compound, space group, system, functional, remark, defect formation energy at the valence band maximum (q = +1) [eV]
KF·2H₂O, "Pmc2₁, #26", "K interstitial, in the growth that favours it most", r2SCAN+rVV10 with HSE06 band edges, further charges may be stable, -2.86